formula  symmetry  case  theory  remark  bond distance r_Al–N (bond with the largest elongation, shear strain 14%) [Å]  bond distance r_Al–N (bond with the largest elongation, shear strain 17.5%) [Å]  bond distance r_Al–N (bond with the largest elongation, shear strain 21%) [Å]  bond distance r_Al–N (bond with the largest elongation, shear strain 24.5%) [Å]  bond distance r_Al–N (bond with the largest elongation, shear strain 26.2%) [Å]  bond distance r_Al–N (bond with the largest elongation, shear strain 28%) [Å]
AlN  P6_3mc  ordered alloy formed by replacing 1 out of every 8 Al atoms with Sn, wurtzite-type, uncharged Al7SnN8 cell in space group P3m1, under pure shear stress along [-12-10] on (10-10), remaining stresses relaxed  r²SCAN  run without spin, though a magnetic state lies lower at the highest stress  1.990  2.007  2.025  2.044  2.052  2.052